Simulation summary

Crystal & System & Method & Remark & log10 of the per-bond transition state theory rate in s⁻¹ at 80 °C in 1 M etchant \\
\hline
oxidative attack of HO2⁻ on the Si–Si bond of the SiH2(OH)–SiH3 cluster model of Si in water & 3 further explicit waters, etchant at 1 mol/L, multistep oxidation & ωB97M-V/C-PCM//B3LYP-D4 & this method missed its lab check; the change with temperature is unreliable & 9.1 \\